DFT results

Ru atom at a Σ9 [1-10] asymmetric tilt boundary with (111)/(-1-15) boundary planes in fcc Cu, solute on the roomiest Cu site, 1.00 nm² of boundary per solute atom; r²SCAN (remark: this method missed its lab check); segregation energy ΔE_seg from a bulk Cu substitutional site (negative if bound) -0.15 eV
chlorine segregated at the Cu(111)∥C-terminated 3C-SiC(-1-1-1) coincidence interface, substitutional at the most loosely packed Cu site, 0.72 nm² per solute, 13:9 supercell matching, rotation 13.9°, in-plane strain in SiC of -1.4% and -1.4%; r²SCAN (remark: not checked against measurements; an idealized interface, with no sites tried inside the SiC); segregation energy ΔE_seg from a bulk Cu substitutional site (negative if bound) -0.03 eV
Cl at the coincidence boundary between Cu (001) and TiN (001), solute on an Cu site 1.6 Å from the interface, one per 0.83 nm², 13:9 cell match, 33.7° rotation, TiN strain 1.5% and 1.5%; r²SCAN (remark: not checked against measurements; an idealized interface, with no sites tried inside the TiN); segregation energy ΔE_seg from a bulk Cu substitutional site (negative if bound) -1.61 eV
Co at the Cu(111)/TaN(0001) coincidence interface with Ta-terminated WC-type TaN, Γ = 1/0.66 atoms/nm², 4:3 interface supercell, twisted by 30°, TaN lattice strained -0.6% and -0.6%; PBEsol (remark: not checked against measurements; an idealized interface, with no sites tried inside the TaN); segregation energy at the preferred site with respect to the substitutional position in bulk Cu (negative = exothermic) -0.56 eV
interfacial Cl at coincident Cu(111)/Ti(0001), solute in its most stable interstice, coverage 1 atom per 0.66 nm², 4 surface cells matched to 3, twisted by 30°, Ti lattice strained -0.6% and -0.6%; r²SCAN (remark: not checked against measurements; an idealized interface, with no sites tried inside the Ti; a lower, rearranged form isn't counted); segregation energy ΔE_seg from a bulk Cu substitutional site (negative if bound) -0.18 eV
Co at the coincidence heterointerface formed by Ta-terminated trigonal Ta2N(0001) and Cu(111), Γ = 1/0.72 atoms/nm², 13:9 interface supercell, twisted by 13.9°, Ta2N lattice strained -1.2% and -1.2%; PBEsol (remark: not checked against measurements; an idealized interface, with no sites tried inside the Ta2N); segregation energy at the preferred site with respect to the substitutional position in bulk Cu (negative = exothermic) -0.34 eV